Calculated properties

crystal, symmetry, theory, result
suredaite (PbSnS3), -, r2SCAN+rVV10, electric field gradient (EFG) V_zz at lead nuclei 17.5 ×10²¹ V/m²; EFG asymmetry parameter η at the Pb site 0.96; electric field gradient (EFG) V_zz at tin nuclei -5.07 ×10²¹ V/m²; EFG asymmetry parameter η at the Sn site 0.57
KAgF3 (potassium trifluoroargentate(II)), Pnma, r2SCAN, electric field gradient (EFG) V_zz at potassium nuclei 1.15 ×10²¹ V/m²; EFG asymmetry parameter η at the K site 0.42; magnitude of e²qQ/h at the K site 1.68 MHz; highest nuclear quadrupole resonance frequency of potassium 0.863 MHz; electric field gradient (EFG) V_zz at silver nuclei -12.6 ×10²¹ V/m²; EFG asymmetry parameter η at the Ag site 0.04
LaHfIn6, P4/mmm, r2SCAN, electric field gradient (EFG) V_zz at lanthanum nuclei 4.95 ×10²¹ V/m²; EFG asymmetry parameter η at the La site 0.00; magnitude of e²qQ/h at the La site 24.6 MHz; highest nuclear quadrupole resonance frequency of lanthanum 5.28 MHz; electric field gradient (EFG) V_zz at hafnium nuclei -10.0 ×10²¹ V/m²; EFG asymmetry parameter η at the Hf site 0.00
Sc4GeAs3, Pm-3m, r2SCAN, electric field gradient (EFG) V_zz at germanium nuclei 0.00 ×10²¹ V/m²; electric field gradient (EFG) V_zz at arsenic nuclei -1.24 ×10²¹ V/m²; EFG asymmetry parameter η at the As site 0.00; magnitude of e²qQ/h at the As site 9.36 MHz; highest nuclear quadrupole resonance frequency of arsenic 4.68 MHz
Rb2NaAl6F21, C2, r2SCAN, electric field gradient (EFG) V_zz at rubidium nuclei 1.54 ×10²¹ V/m²; EFG asymmetry parameter η at the Rb site 0.55; magnitude of e²qQ/h at the Rb site 4.98 MHz; highest nuclear quadrupole resonance frequency of rubidium 2.61 MHz; electric field gradient (EFG) V_zz at sodium nuclei 0.84 ×10²¹ V/m²; EFG asymmetry parameter η at the Na site 0.29
SrMg11Pd, C2/m, r2SCAN, electric field gradient (EFG) V_zz at strontium nuclei 1.17 ×10²¹ V/m²; EFG asymmetry parameter η at the Sr site 0.56; magnitude of e²qQ/h at the Sr site 8.65 MHz; highest nuclear quadrupole resonance frequency of strontium 1.40 MHz; electric field gradient (EFG) V_zz at palladium nuclei -1.62 ×10²¹ V/m²; EFG asymmetry parameter η at the Pd site 0.77
Th2Re2Si2C, C2/m, r2SCAN, electric field gradient (EFG) V_zz at thorium nuclei 11.1 ×10²¹ V/m²; EFG asymmetry parameter η at the Th site 0.93; magnitude of e²qQ/h at the Th site 833 MHz; highest nuclear quadrupole resonance frequency of thorium 223 MHz; electric field gradient (EFG) V_zz at rhenium nuclei -16.6 ×10²¹ V/m²; EFG asymmetry parameter η at the Re site 0.65
Zr2AgAu, P4mm, r2SCAN, electric field gradient (EFG) V_zz at silver nuclei -4.57 ×10²¹ V/m²; EFG asymmetry parameter η at the Ag site 0.00
CoAu2F8, C2/m, r2SCAN+U+rVV10, electric field gradient (EFG) V_zz at cobalt nuclei 4.51 ×10²¹ V/m²; EFG asymmetry parameter η at the Co site 0.26; magnitude of e²qQ/h at the Co site 45.8 MHz; highest nuclear quadrupole resonance frequency of cobalt 9.74 MHz
Cu3VO6, Cmc21, r2SCAN, electric field gradient (EFG) V_zz at vanadium nuclei -0.78 ×10²¹ V/m²; EFG asymmetry parameter η at the V site 0.45; magnitude of e²qQ/h at the V site 0.980 MHz; highest nuclear quadrupole resonance frequency of vanadium 0.205 MHz
CaMgO2 (calcium magnesium oxide), Pnma, r2SCAN, electric field gradient (EFG) V_zz at calcium nuclei 1.62 ×10²¹ V/m²; EFG asymmetry parameter η at the Ca site 0.45; magnitude of e²qQ/h at the Ca site 1.60 MHz; highest nuclear quadrupole resonance frequency of calcium 0.335 MHz; electric field gradient (EFG) V_zz at magnesium nuclei -1.02 ×10²¹ V/m²; EFG asymmetry parameter η at the Mg site 0.74
RaMn(PO4)2, C2/m, r2SCAN+U, electric field gradient (EFG) V_zz at phosphorus nuclei -2.20 ×10²¹ V/m²; EFG asymmetry parameter η at the P site 0.17
CdSbP, C2, r2SCAN+rVV10, electric field gradient (EFG) V_zz at antimony nuclei -24.0 ×10²¹ V/m²; EFG asymmetry parameter η at the Sb site 0.84; magnitude of e²qQ/h at the Sb site 315 MHz; highest nuclear quadrupole resonance frequency of antimony 85.5 MHz; electric field gradient (EFG) V_zz at phosphorus nuclei 5.58 ×10²¹ V/m²; EFG asymmetry parameter η at the P site 0.62
C6H7NS, Pc, r2SCAN+rVV10, electric field gradient (EFG) V_zz at nitrogen nuclei 2.75 ×10²¹ V/m²; EFG asymmetry parameter η at the N site 0.19; magnitude of e²qQ/h at the N site 1.36 MHz; highest nuclear quadrupole resonance frequency of nitrogen 1.08 MHz; electric field gradient (EFG) V_zz at sulfur nuclei 19.9 ×10²¹ V/m²; EFG asymmetry parameter η at the S site 0.21
C13H9ClFNO, Cc, r2SCAN+rVV10, electric field gradient (EFG) V_zz at fluorine nuclei 27.4 ×10²¹ V/m²; EFG asymmetry parameter η at the F site 0.20
TaPdAl2, P4/mmm, r2SCAN, electric field gradient (EFG) V_zz at tantalum nuclei 16.2 ×10²¹ V/m²; EFG asymmetry parameter η at the Ta site 0.00; magnitude of e²qQ/h at the Ta site 1244 MHz; highest nuclear quadrupole resonance frequency of tantalum 267 MHz; electric field gradient (EFG) V_zz at palladium nuclei 6.27 ×10²¹ V/m²; EFG asymmetry parameter η at the Pd site 0.00
V12RuGa3, Pmmm, r2SCAN, electric field gradient (EFG) V_zz at ruthenium nuclei -1.78 ×10²¹ V/m²; EFG asymmetry parameter η at the Ru site 0.25; magnitude of e²qQ/h at the Ru site 19.8 MHz; highest nuclear quadrupole resonance frequency of ruthenium 5.86 MHz
Sr3LaV4O12, I4/m, r2SCAN+U, electric field gradient (EFG) V_zz at lanthanum nuclei 10.5 ×10²¹ V/m²; EFG asymmetry parameter η at the La site 0.01; magnitude of e²qQ/h at the La site 52.5 MHz; highest nuclear quadrupole resonance frequency of lanthanum 11.3 MHz; electric field gradient (EFG) V_zz at vanadium nuclei 2.93 ×10²¹ V/m²; EFG asymmetry parameter η at the V site 0.74
C10H11FeN4O3S, P-1, r2SCAN+rVV10, electric field gradient (EFG) V_zz at iron nuclei 4.50 ×10²¹ V/m²; EFG asymmetry parameter η at the Fe site 1; electric field gradient (EFG) V_zz at sulfur nuclei 20.1 ×10²¹ V/m²; EFG asymmetry parameter η at the S site 0.84; magnitude of e²qQ/h at the S site 33.8 MHz; highest nuclear quadrupole resonance frequency of sulfur 18.8 MHz
Sc4GeBiSe2, P2/m, r2SCAN, electric field gradient (EFG) V_zz at germanium nuclei -0.39 ×10²¹ V/m²; EFG asymmetry parameter η at the Ge site 0.81; magnitude of e²qQ/h at the Ge site 1.83 MHz; highest nuclear quadrupole resonance frequency of germanium 0.289 MHz; electric field gradient (EFG) V_zz at bismuth nuclei -4.19 ×10²¹ V/m²; EFG asymmetry parameter η at the Bi site 0.87
RaZr(AsO4)2, C2/m, r2SCAN, electric field gradient (EFG) V_zz at radium nuclei -22.8 ×10²¹ V/m²; EFG asymmetry parameter η at the Ra site 0.09; electric field gradient (EFG) V_zz at zirconium nuclei -6.12 ×10²¹ V/m²; EFG asymmetry parameter η at the Zr site 0.25; magnitude of e²qQ/h at the Zr site 26.0 MHz; highest nuclear quadrupole resonance frequency of zirconium 7.72 MHz
KZnAsTe3, P21/m, r2SCAN+rVV10, electric field gradient (EFG) V_zz at potassium nuclei -0.47 ×10²¹ V/m²; EFG asymmetry parameter η at the K site 0.37; magnitude of e²qQ/h at the K site 0.691 MHz; highest nuclear quadrupole resonance frequency of potassium 0.353 MHz; electric field gradient (EFG) V_zz at zinc nuclei -1.02 ×10²¹ V/m²; EFG asymmetry parameter η at the Zn site 0.44
Hf2InP, R-3m, r2SCAN, electric field gradient (EFG) V_zz at hafnium nuclei 3.38 ×10²¹ V/m²; EFG asymmetry parameter η at the Hf site 0.00; magnitude of e²qQ/h at the Hf site 276 MHz; highest nuclear quadrupole resonance frequency of hafnium 59.1 MHz; electric field gradient (EFG) V_zz at indium nuclei -23.9 ×10²¹ V/m²; EFG asymmetry parameter η at the In site 0.00
Y2Pd3Ge2, C2/m, r2SCAN, electric field gradient (EFG) V_zz at yttrium nuclei 3.63 ×10²¹ V/m²; EFG asymmetry parameter η at the Y site 0.50; electric field gradient (EFG) V_zz at germanium nuclei -5.45 ×10²¹ V/m²; EFG asymmetry parameter η at the Ge site 0.41; magnitude of e²qQ/h at the Ge site 25.8 MHz; highest nuclear quadrupole resonance frequency of germanium 4.24 MHz